Simulation summary

According to r2SCAN on HSE06 geometries, interstitial Nb in diamond cubic Si (Fd-3m) (charge 0, spin 1/2, about C3v symmetry, nucleus: Si with 4 Si at 2.32 to 2.48 Å and 1 Nb at 2.46 Å, 2.46 Å from the atom with the most spin, mean of 3 alike) (remark: sensitive to the k-mesh; rough, as it's sensitive to the k-mesh; the isotropic part lacks core polarization) has an isotropic hyperfine constant a(²⁹Si) of 10.1 MHz and a ²⁹Si dipolar hyperfine coupling T (A∥ = a_iso + 2T) of -0.34 MHz.